[PET-OMAD-S (machine-learned potential)] Ta3Nb5N8 in P-6m2: B0 = 302 GPa
[MS-PBEl] V6IrAl in Pm-3, neutral Ir-on-Al antisite, 32-atom cell: near-Fermi-level density of states (DOS, window half-width ≈ 0.4 eV) = 0.882 states/eV per atom
[PBEsol] trigonal Cu₂Pt in P3̄m1, (101̄0) face, 11.6 Å film: work function = 5.1 eV
[MACE-MPA-0 (machine-learned potential)] monoclinic bismuth orthoniobate in C2/c, (010) face, 5.6 Å film: γ_surf = 0.6 J/m^2
[LDA] monoclinic Ag₆Au₂Mn in C2/m, (001) face, 12.1 Å film: magnetic moment per atom = 0.5 μ_B/atom
[r2SCAN] IrNi in I41/amd, (001) surface, 5.6 Å film: γ_surf = 3.1 J/m^2
[PBEsol+DMFT] orthorhombic PtCoFe₂B₂ in Fmm2, (110) face, 5.5 Å film: theoretical electronic band gap = 0.0 eV
[r2SCAN] FeMn2CoNi8 in P-31m: speed of sound (shear waves, polycrystal) = 2.998 km/s, Debye characteristic temperature from elastic data = 447.2 K
[PBEsol] triclinic Pb₈SeSTe₆ in P1̄ (remark: doubtful: the result may have an error that comes from the set-up or the analysis): direction-averaged hole mass mh (harmonic mean) = 0.099 mₑ
[r2SCAN+D4] CuAlSTe in Cc, I substituting for Te, 1 in 10: energy of substitution = 1.8 eV
[r2SCAN] MnNiZn6 in P4/mmm, Cu substituting for Ni, 1 in 4 (remark: doubtful): total spin moment ms of the cell = 13.49 μ_B
[PBEsol] CrMoAs2 in Pmc21, (010) surface, 12.5 Å film: γ_surf = 2.5 J/m^2
[PBEsol] Ga2Al3AsSb4 in Cm: average volume per atom = 28 Å^3/atom
[rVV10] rhombohedral ScHCl in R3̄m: near-Fermi-level density of states (DOS, window half-width ≈ 0.4 eV) = 0.281 states/eV per atom
[PBEsol] Rb2TaCl6 in Fm-3m, (111) surface, 11.5 Å film: γ_surf = 0.1 J/m^2
[r2SCAN] tetragonal SnZr₂ in I4/mcm, (101) face, 8.7 Å film: γ_surf = 1.6 J/m^2